{"formula": "Zn-Mo codoped zincblende AlN with 25% and 8.33% of the cations replaced, respectively", "case": "no applied stress, one SQS realization with cell contents Al₃₂Zn₁₂Mo₄N₄₈", "xc": "DFT (PBEsol)", "remark": "not checked against measurements; an electronic state is unsure; a structure has almost no gap, so the k-mesh may be too coarse", "energy above the wurtzite phase [meV per formula unit]": -27.3}